## LaYPdCu (Amm2)
GGA-PBEsol results
compression modulus: 72 GPa

## RhAlF$_6$ (R$\bar{3}$)
HSE results
compression modulus: 45 GPa

## Ti$_3$SnC (Pm$\bar{3}$m)
GGA-PBEsol results
compression modulus: 162 GPa

## HfZrGe$_2$As$_2$ (P4mm)
HSE results
compression modulus: 121 GPa

## BaScCu$_2$Si$_2$ (P$\bar{3}$m1)
GGA-PBEsol results
compression modulus: 78 GPa

## ZrNiCuIn (F$\bar{4}$3m)
HSEsol results
compression modulus: 150 GPa

## KCaIrH6 (F-43m)
GGA-PBEsol results
compression modulus: 41 GPa

## Ta$_2$V$_3$C$_2$N$_3$ (P3m1)
SevenNet-l3i5 (machine-learned potential) results
compression modulus: 355 GPa

## BeZn$_3$S$_4$ (I$\bar{4}$2m)
GGA-PBEsol results
compression modulus: 83 GPa

## Sc$_2$PdAu$_3$ (P4mm)
MACE-MPA-0 (machine-learned potential) results
compression modulus: 119 GPa

## TiAg$_2$ (Cmmm)
PET-OMat-S (machine-learned potential) results
compression modulus: 94 GPa

## Sc$_2$O$_2$S (P$\bar{3}$m1)
r²SCAN results
compression modulus: 150 GPa

## LiTiRhPb (F$\bar{4}$3m)
AM05 results
compression modulus: 125 GPa

## TaNbMo$_4$ (P$\bar{3}$m1)
HSE results
compression modulus: 257 GPa

## La2ZrN3 (P-3m1)
GGA-PBEsol results
compression modulus: 170 GPa

## FeNi$_4$ (I4/m)
SevenNet-0 (machine-learned potential) results
compression modulus: 176 GPa

## Mg3NiSc4 (Im-3m)
PET-OMAD-S (machine-learned potential) results
compression modulus: 60 GPa

## V$_3$CrSe$_8$ (P$\bar{3}$m1)
rVV10 results
remark: doubtful
compression modulus: 36 GPa

## Ti$_4$WRu$_3$ (P4/mmm)
GGA-PBEsol results
compression modulus: 226 GPa

## Fe$_6$Ga$_3$AlV$_2$ (Immm)
GGA-PBEsol results
compression modulus: 229 GPa

## RbYTe$_2$ (R3m)
GGA-PBEsol results
compression modulus: 30 GPa

## LiAg$_2$Al$_3$O$_6$ (C2/m)
GGA-PBEsol results
compression modulus: 153 GPa

## PbZn3Se2Te2 (Amm2)
GGA-PBEsol results
compression modulus: 45 GPa

## BaPt2Cd (R-3m)
PET-OMat-S (machine-learned potential) results
compression modulus: 53 GPa